formula & system & theory & entropy at 298 K and 1 bar relative to the separated reactants [J/(mol K)] & Mo-N distance (additional bond between the two reactants) [Å] & Mo-N Mayer bond order (additional bond between the two reactants) & O-Al distance (additional bond between the two reactants) [Å] & O-Al Mayer bond order (additional bond between the two reactants) & total Hirshfeld charge on the first reactant's atoms [e] \\
\hline
reactant complex of the gas-phase ligand exchange MoOCl3 + Al(N(CH3)2)3 → MoO(N(CH3)2)Cl2 + Al(N(CH3)2)2Cl & doublet spin state & ωB97X-D3(BJ) & -229.6 & 2.32 & 0.48 & 1.89 & 0.65 & -0.21 \\